First-principles data

* Ta₂Si (ditantalum silicide) in I4/mcm, No. 140, at 8 GPa: r2SCAN DOS within ~0.2 eV of E_F 0.489 states/eV per atom, intraband plasma frequency ω_p (isotropic average) 3.584 eV, basal-plane Drude plasma energy ħω_p 3.264 eV, Drude plasma frequency for light polarized along c 4.151 eV, ⟨ρλ⟩ (orientational average) 17.56 10⁻¹⁶ Ω m², product of resistivity and electron mean free path in the ab plane 19.18 10⁻¹⁶ Ω m²
* TaSiC2 in R3m: r2SCAN DOS within ~0.2 eV of E_F 0.359 states/eV per atom, average v_F 3.818 10⁵ m/s, intraband plasma frequency ω_p (isotropic average) 3.786 eV, basal-plane Drude plasma energy ħω_p 3.816 eV, Drude plasma frequency for light polarized along c 3.725 eV, ⟨ρλ⟩ (orientational average) 15.78 10⁻¹⁶ Ω m²
* YHg₂ in P6/mmm, No. 191: r2SCAN DOS within ~0.2 eV of E_F 0.593 states/eV per atom, average v_F 6.074 10⁵ m/s
* TiNb3 in P4/mmm, on the lattice of TiW3: PBE DOS within ~0.2 eV of E_F 1.533 states/eV per atom, average v_F 4.221 10⁵ m/s
* B2 MgLa: r2SCAN DOS within ~0.2 eV of E_F 1.014 states/eV per atom, average v_F 3.489 10⁵ m/s, Voigt–Reuss–Hill shear modulus 20.38 GPa, VRH Young's modulus 51.01 GPa, elastic stiffness coefficient c11 45.04 GPa, elastic stiffness coefficient c12 28.82 GPa
* Ru₃Pt in P-6m2, No. 187: PBEsol DOS within ~0.2 eV of E_F 0.800 states/eV per atom, average v_F 5.078 10⁵ m/s, intraband plasma frequency ω_p (isotropic average) 6.809 eV, basal-plane Drude plasma energy ħω_p 7.546 eV, Drude plasma frequency for light polarized along c 5.022 eV, ⟨ρλ⟩ (orientational average) 6.290 10⁻¹⁶ Ω m²
* Ti₂TaNbC₄ in P4/mmm, No. 123, on the lattice of Hf2TaNbC4: PBEsol DOS within ~0.2 eV of E_F 0.337 states/eV per atom
* Ti₂CN in R3m, No. 160, on the lattice of Hf2CN: PBEsol DOS within ~0.2 eV of E_F 0.532 states/eV per atom, average v_F 3.262 10⁵ m/s, intraband plasma frequency ω_p (isotropic average) 3.626 eV, basal-plane Drude plasma energy ħω_p 3.614 eV, Drude plasma frequency for light polarized along c 3.648 eV, ⟨ρλ⟩ (orientational average) 14.24 10⁻¹⁶ Ω m²